Computed values

Y5IrIn4 (space group No. 123) was studied in r²SCAN, where its calculated band gap including spin-orbit coupling equals 0.00 eV. Within r²SCAN, La2PtGa2 (space group C2/m) is found to have a calculated band gap including spin-orbit coupling of 0.00 eV. Within r²SCAN, Y6Ir5Ga7 (space group No. 193) is found to have a calculated band gap including spin-orbit coupling of 0.00 eV. Pd5AuAs2 (space group No. 71) was studied in r²SCAN, where its calculated band gap including spin-orbit coupling equals 0.00 eV. Ca2Pd4Ga3Sn (space group No. 115) was studied in r²SCAN, where its calculated band gap including spin-orbit coupling equals 0.00 eV. Within r2SCAN+rVV10, Ba12PdAu5 (space group No. 12) is found to have a calculated band gap including spin-orbit coupling of 0.00 eV. IrPtGa2 (space group No. 123) was studied in r²SCAN, where its calculated band gap including spin-orbit coupling equals 0.00 eV. Within r²SCAN, PdAu4 (space group No. 12) is found to have a calculated band gap including spin-orbit coupling of 0.00 eV. Within r²SCAN, NiIrZnIn (space group No. 216) is found to have a calculated band gap including spin-orbit coupling of 0.00 eV. RhPt4B3 (space group No. 9) was studied in r²SCAN, where its calculated band gap including spin-orbit coupling equals 0.00 eV. NbRh2Pt6 (space group No. 12) was studied in r²SCAN, where its calculated band gap including spin-orbit coupling equals 0.00 eV. Within r²SCAN, Pd5SiSb (space group P4/mmm) is found to have a calculated band gap including spin-orbit coupling of 0.00 eV. SrAg9Sn2 (space group No. 166) was studied in r²SCAN, where its calculated band gap including spin-orbit coupling equals 0.00 eV. In2S (space group R-3m) was studied in HSE06, where its calculated band gap including spin-orbit coupling equals 0.00 eV. NdZnSn (space group No. 194) was studied in r²SCAN (remark: 4f levels left out), where its calculated band gap including spin-orbit coupling equals 0.00 eV. Ni3Ir (space group No. 194) was studied in r²SCAN, where its calculated band gap including spin-orbit coupling equals 0.00 eV. CaMo6Te8 (space group No. 148) was studied in HSE06, where its calculated band gap including spin-orbit coupling equals 0.00 eV. CaY6Te8 (space group No. 225) was studied in HSE06, where its calculated band gap including spin-orbit coupling equals 0.00 eV. Within r²SCAN, Hf6RuSb2 (space group P-62m) is found to have a calculated band gap including spin-orbit coupling of 0.00 eV. MgAuP (space group No. 156) was studied in HSE06, where its calculated band gap including spin-orbit coupling equals 0.00 eV. Within HSE06, InSb2Se (space group No. 8) is found to have a calculated band gap including spin-orbit coupling of 0.00 eV. Within r2SCAN+rVV10, Ba2Pd3AuBi4 (space group No. 115) is found to have a calculated band gap including spin-orbit coupling of 0.00 eV. Pd2Pt8In (space group No. 12) was studied in r²SCAN, where its calculated band gap including spin-orbit coupling equals 0.00 eV. Within HSE06, Sc2GeTe (space group R3m) is found to have a calculated band gap including spin-orbit coupling of 0.00 eV. La4Te3 (space group I-43d) was studied in HSE06, where its calculated band gap including spin-orbit coupling equals 0.00 eV. Y3SbTe2 (space group No. 164) was studied in HSE06, where its calculated band gap including spin-orbit coupling equals 0.00 eV. Mg2Pt3Ga5 (space group No. 36) was studied in r²SCAN, where its calculated band gap including spin-orbit coupling equals 0.00 eV. In2Sn3Bi2 (space group No. 58) was studied in HSE06, where its calculated band gap including spin-orbit coupling equals 0.00 eV. Within r²SCAN, La4Ni3Sn8 (space group No. 25) is found to have a calculated band gap including spin-orbit coupling of 0.00 eV. Within r²SCAN, BaIr12B6 (space group No. 166) is found to have a calculated band gap including spin-orbit coupling of 0.00 eV. CaAuBi (space group P63mc) was studied in HSE06, where its calculated band gap including spin-orbit coupling equals 0.00 eV. InNbTe2 (space group No. 187) was studied in r2SCAN+rVV10, where its calculated band gap including spin-orbit coupling equals 0.00 eV.